Calculated properties

According to PBEsol on r2SCAN geometries, dissolved Re in Mo3Al (Pm-3n) (rich limits set by the pure elements or spontaneous vacancies, ignoring other compounds) (remark: the same calculation in r2SCAN missed its lab check; this route is in doubt) has an equilibrium activation energy for diffusion by the Mo vacancy mechanism, relative to its most stable site (Mo-rich limit) of 6.73 eV and an activation energy for Mo-vacancy-mediated diffusion at equilibrium under Al-rich conditions, referenced to the most stable site of 6.41 eV.
At the optB86b-vdW on r2SCAN geometries level, dissolved Mn in Mo2C (Pbcn) (rich limits set by the pure elements or spontaneous vacancies, ignoring other compounds) (remark: the same calculation in r2SCAN missed its lab check; this route is in doubt) shows an equilibrium activation energy for diffusion by the Mo vacancy mechanism, relative to its most stable site (Mo-rich limit) of 5.24 eV and an activation energy for Mo-vacancy-mediated diffusion at equilibrium under C-rich conditions, referenced to the most stable site of 4.96 eV.